Computed values

When the Cl-transfer step from adsorbed BHCl2 to the Ru(0001) surface, BHCl2* → BHCl* + Cl* is calculated with rev-vdW-DF2 (remark: not checked against measurements), the ΔrE for separately adsorbed species is -0.78 eV.